With ωB97X-D3(BJ), we obtain for gaseous SnH3(OMe)⁻ (doublet, anion of: trihydrido(methoxo)tin) (remark: the ion is at best metastable) a max. Hirshfeld spin on one terminal H atom at the central Sn of 0.18 and a Hirshfeld ρ_spin(OCH₃) of 0.20.